DFT results

r2SCAN+D3(BJ) gives the Na_Ag defect in AgNCO in Cmcm, No. 63 (with 12.5% sodium) a lattice parameter a of 3.725 Å, a b of 10.68 Å, a lattice parameter c of 5.946 Å, a mean distance between the dopant and its 2 nearest neighbours of 2.352 Å and a lattice volume change on a per-atom basis of 0.611 %.
r2SCAN predicts that the C_N defect (next to 6 V) in NbVN2 in P-6m2, No. 187 (1/24 substitution) has a lattice parameter a of 2.884 Å, a lattice parameter c of 16.05 Å, a mean distance between the dopant and its 6 nearest neighbours of 2.080 Å and a lattice volume change on a per-atom basis of 0.159 %.